DFT results

crystal & symmetry & functional & theoretical minimum direct band gap [eV] \\
\hline
reidite (ZrSiO4) & I41/a & DFT (PBE) & 4.276 \\